Calculated properties

r²SCAN predicts that AlIn3N4 (space group Pm-3m) has a Hill-averaged shear modulus G_H of 122.8 GPa, an aggregate Young's modulus Y (VRH) of 306.2 GPa, a ν_H of 0.246, a polycrystalline longitudinal sound velocity of 6.956 km/s, a transverse elastic wave velocity in the polycrystal of 4.035 km/s and a θ_D^el of 586.2 K. PET-OMat-S (machine-learned potential) predicts that PtCo2NiGe4 (space group Pm) has a Hill-averaged shear modulus G_H of 57.52 GPa, an aggregate Young's modulus Y (VRH) of 152.4 GPa, a maximum zone-centre vibrational frequency of the computational cell of 281.2 1/cm, a ΔE_mix vs. Pm PtNi3Ge4 and Pm PtCo3Ge4 of 2.748 meV/atom, a ν_H of 0.324 and a polycrystalline longitudinal sound velocity of 4.794 km/s. SevenNet-0 (machine-learned potential) gives Pt2FeNi2Si2 (space group C2/m) a Hill-averaged shear modulus G_H of 32.37 GPa, an aggregate Young's modulus Y (VRH) of 91.29 GPa, a maximum zone-centre vibrational frequency of the computational cell of 314.0 1/cm, a ΔE_mix vs. C2/m Pt2Ni3Si2 and C2/m Pt2Fe3Si2 of 32.12 meV/atom, a ν_H of 0.410 and a polycrystalline longitudinal sound velocity of 4.297 km/s. MACE-MPA-0 (machine-learned potential) gives Mg2Si2P3As (space group C2) a Hill-averaged shear modulus G_H of 29.21 GPa, an aggregate Young's modulus Y (VRH) of 78.21 GPa and a ν_H of 0.339. MACE-MPA-0 (machine-learned potential) gives Hf4ZrCu (space group P4/mmm) a Hill-averaged shear modulus G_H of 42.73 GPa, an aggregate Young's modulus Y (VRH) of 112.8 GPa, an elastic stiffness constant C11 of 173.9 GPa, an elastic stiffness constant C12 of 55.60 GPa, an elastic stiffness constant C13 of 89.18 GPa and an elastic stiffness constant C33 of 126.6 GPa. MACE-MPA-0+D3(BJ) (machine-learned potential) gives KAg3ZrSeS3 (space group R3m) a Hill-averaged shear modulus G_H of 8.94 GPa, an aggregate Young's modulus Y (VRH) of 24.44 GPa, a maximum zone-centre vibrational frequency of the computational cell of 370.7 1/cm, a ν_H of 0.367, a polycrystalline longitudinal sound velocity of 3.084 km/s and a transverse elastic wave velocity in the polycrystal of 1.415 km/s. MACE-MPA-0 (machine-learned potential) gives ZrNbAlC (space group P-3m1) a Hill-averaged shear modulus G_H of 84.04 GPa, an aggregate Young's modulus Y (VRH) of 209.6 GPa, an elastic stiffness constant C11 of 241.8 GPa, an elastic stiffness constant C12 of 85.86 GPa, an elastic stiffness constant C13 of 83.45 GPa and an elastic stiffness constant C33 of 254.2 GPa. PET-MAD-S 1.6 (machine-learned potential) gives La5AuSn2 (space group Pbam) a Hill-averaged shear modulus G_H of 19.55 GPa, an aggregate Young's modulus Y (VRH) of 51.79 GPa and a ν_H of 0.325. MACE-MPA-0 (machine-learned potential) predicts that V3Cr3W2 (space group R-3m) has a Hill-averaged shear modulus G_H of 100.7 GPa, an aggregate Young's modulus Y (VRH) of 270.8 GPa, a maximum zone-centre vibrational frequency of the computational cell of 318.3 1/cm, a ΔE_mix vs. Im-3m V3W5 and Im-3m V3Cr5 of 40.02 meV/atom, a ν_H of 0.345 and a polycrystalline longitudinal sound velocity of 6.424 km/s. PET-OMat-S (machine-learned potential) predicts that CsRbNbCl4Br2 (space group I-4m2) has a Hill-averaged shear modulus G_H of 3.14 GPa, an aggregate Young's modulus Y (VRH) of 8.42 GPa, a maximum zone-centre vibrational frequency of the computational cell of 298.9 1/cm, a ΔE_mix vs. I4/mmm Rb2NbCl4Br2 and I4/mmm Cs2NbCl4Br2 of 1.751 meV/atom, a ν_H of 0.340 and a polycrystalline longitudinal sound velocity of 1.977 km/s. MACE-MPA-0 (machine-learned potential) gives Na2AgI2Cl (space group Immm) a Hill-averaged shear modulus G_H of 5.23 GPa, an aggregate Young's modulus Y (VRH) of 14.36 GPa, a ΔE_mix vs. Immm Na2AgCl3 and Immm Na2AgI3 of -1.954 meV/atom, a ν_H of 0.372, a polycrystalline longitudinal sound velocity of 2.508 km/s and a transverse elastic wave velocity in the polycrystal of 1.131 km/s. SevenNet-l3i5 (machine-learned potential) predicts that Cu4TlIn3Te8 (space group C2) has a Hill-averaged shear modulus G_H of 15.77 GPa, an aggregate Young's modulus Y (VRH) of 42.17 GPa, a maximum zone-centre vibrational frequency of the computational cell of 166.8 1/cm, a ΔE_mix vs. I-42d CuInTe2 and I-42d CuTlTe2 of -2.468 meV/atom, a ν_H of 0.337 and a polycrystalline longitudinal sound velocity of 3.269 km/s. rigid-ion Morse (force field) gives Zn2SiO4 (zinc orthosilicate) (space group I-42m) a Hill-averaged shear modulus G_H of 28.70 GPa, an aggregate Young's modulus Y (VRH) of 79.36 GPa, an elastic stiffness constant C11 of 130.8 GPa, an elastic stiffness constant C12 of 96.74 GPa, an elastic stiffness constant C13 of 107.0 GPa and an elastic stiffness constant C33 of 130.8 GPa. PET-OMAD-S+D3(BJ) (machine-learned potential) predicts that Bi4S2TeSeCl4 (space group Cm) has a Hill-averaged shear modulus G_H of 14.26 GPa, an aggregate Young's modulus Y (VRH) of 36.96 GPa, a maximum zone-centre vibrational frequency of the computational cell of 264.4 1/cm, a ΔE_mix vs. P3m1 Bi2STeCl2 and P3m1 Bi2SSeCl2 of 1.195 meV/atom and a ν_H of 0.296. Stillinger-Weber (force field) gives Cd4SSe2Te (space group Amm2) a Hill-averaged shear modulus G_H of 29.08 GPa, an aggregate Young's modulus Y (VRH) of 73.50 GPa, a ν_H of 0.264, a polycrystalline longitudinal sound velocity of 4.021 km/s, a transverse elastic wave velocity in the polycrystal of 2.278 km/s and a θ_D^el of 247.1 K. PET-OMAD-S (machine-learned potential) gives Ru5RhPt2 (space group P3m1) a Hill-averaged shear modulus G_H of 123.8 GPa, an aggregate Young's modulus Y (VRH) of 327.1 GPa, an elastic stiffness constant C11 of 526.5 GPa, an elastic stiffness constant C12 of 193.5 GPa, an elastic stiffness constant C13 of 194.7 GPa and an elastic stiffness constant C33 of 512.0 GPa. PET-OMat-S+D3(BJ) (machine-learned potential) predicts that Ca3Hf2TiIr3Ga3 (space group Imm2) has a Hill-averaged shear modulus G_H of 52.20 GPa, an aggregate Young's modulus Y (VRH) of 138.0 GPa, a maximum zone-centre vibrational frequency of the computational cell of 298.9 1/cm, a ΔE_mix vs. F-43m CaTiIrGa and F-43m CaHfIrGa of -3.626 meV/atom, a ν_H of 0.322 and a polycrystalline longitudinal sound velocity of 4.314 km/s. PET-OMat-S (machine-learned potential) predicts that La4PdPt3Ge4N4 (space group I-42m) has a Hill-averaged shear modulus G_H of 42.73 GPa, an aggregate Young's modulus Y (VRH) of 114.9 GPa, a maximum zone-centre vibrational frequency of the computational cell of 607.8 1/cm, a ΔE_mix vs. P4/nmm LaPdGeN and P4/nmm LaPtGeN of -3.354 meV/atom, a ν_H of 0.345 and a polycrystalline longitudinal sound velocity of 4.408 km/s. EAM (force field) gives Co2AgCu (space group R-3m) a Hill-averaged shear modulus G_H of 44.14 GPa, an aggregate Young's modulus Y (VRH) of 119.9 GPa, an elastic stiffness constant C11 of 215.4 GPa, an elastic stiffness constant C12 of 109.8 GPa, an elastic stiffness constant C13 of 95.65 GPa and an elastic stiffness constant C33 of 231.9 GPa. EAM (force field) gives Ta4Pd (space group Fmmm) (remark: doubtful: it relaxed to a cell whose proportions differ from the given one's by over 8%) a Hill-averaged shear modulus G_H of 55.37 GPa, an aggregate Young's modulus Y (VRH) of 150.6 GPa, a ν_H of 0.360, a polycrystalline longitudinal sound velocity of 4.031 km/s, a transverse elastic wave velocity in the polycrystal of 1.886 km/s and a θ_D^el of 242.5 K. PET-MAD-S 1.6 (machine-learned potential) predicts that La2Ta4Si3GeC2 (space group I4mm) has a Hill-averaged shear modulus G_H of 83.78 GPa, an aggregate Young's modulus Y (VRH) of 209.1 GPa, a maximum zone-centre vibrational frequency of the computational cell of 737.4 1/cm, a ΔE_mix vs. P4/mmm LaTa2Si2C and P4/mmm LaTa2Ge2C of -1.010 meV/atom, a ν_H of 0.248 and a polycrystalline longitudinal sound velocity of 5.173 km/s. PET-OMAD-S (machine-learned potential) predicts that La2PdGe2 (space group C2/m) has a Hill-averaged shear modulus G_H of 34.86 GPa, an aggregate Young's modulus Y (VRH) of 90.35 GPa, a ν_H of 0.296, a polycrystalline longitudinal sound velocity of 4.019 km/s, a transverse elastic wave velocity in the polycrystal of 2.164 km/s and a θ_D^el of 250.7 K. MACE-MPA-0 (machine-learned potential) predicts that Ta8Pd (space group I4/mmm) has a Hill-averaged shear modulus G_H of 51.63 GPa, an aggregate Young's modulus Y (VRH) of 143.4 GPa, an elastic stiffness constant C11 of 273.1 GPa, an elastic stiffness constant C12 of 187.6 GPa, an elastic stiffness constant C13 of 187.6 GPa and an elastic stiffness constant C33 of 263.9 GPa. MACE-MPA-0 (machine-learned potential) predicts that Hf2Nb2Ta3TiC8 (space group P1) has a Hill-averaged shear modulus G_H of 214.4 GPa, an aggregate Young's modulus Y (VRH) of 526.8 GPa, a maximum zone-centre vibrational frequency of the computational cell of 713.2 1/cm, a ΔE_mix vs. C2/m HfNbTi2C4 and C2/m HfNbTa2C4 of -12.69 meV/atom, a ν_H of 0.229 and a polycrystalline longitudinal sound velocity of 7.382 km/s.